Calculated properties

r²SCAN on r²SCAN+rVV10 geometries predicts that a surface Ge atom (bonded to 3 Ge, and to N of the adsorbate; 0.6 Å below the adsorbate-free surface's top heavy atom; one of 3 alike) beside the adsorbed product of the step Hf(NEtMe)4 → Hf(NEtMe)3* + NEtMe* on clean (100) surface of germanium with p(2×2) ordering of buckled dimers (coverage 0.78 per nm²) (remark: the product may have lower forms) has a ground-state Bader charge of Ge of 0.24 e, a final-state partial charge on Ge from Bader analysis, including the charge of the core hole of 0.04 e and a range of initial-state Ge 3d5/2 core-level shifts among like atoms (max − min) of 0.38 eV.